According to r2SCAN meta-GGA, SrMgIn6 (space group Amm2) has a free-carrier plasma energy without interband screening of 4.91 eV, a lowest principal unscreened plasma frequency of 4.47 eV, a ħω of the lowest plasmon of 11.08 eV, a −ε$_1$/ε$_2$ at 633 nm of 1.1, an α$_s$ (opaque sample) of 23 % and a T$_{vis}$ of a 10 nm film of 20 %. According to r2SCAN meta-GGA, tetragonal SmGa$_6$ (space group P4/nbm) has a free-carrier plasma energy without interband screening of 4.35 eV, a lowest principal unscreened plasma frequency of 2.58 eV, a ħω of the lowest plasmon of 14.06 eV, a −ε$_1$/ε$_2$ at 633 nm of 0.00, an α$_s$ (opaque sample) of 36 % and a T$_{vis}$ of a 10 nm film of 12 %.